Calculated properties

Bi1 Nb1 Sb2 Te6 in C2/m, no. 12 by r2SCAN+rVV10 (remark: the magnetic order is undecided) -> largest atom-resolved magnetic moment 1.42 μB, saturation magnetization 0.07 T, absolute spin polarisation at the Fermi level 100 %, energy advantage of parallel spin alignment over the best alternative arrangement 3 meV per magnetic atom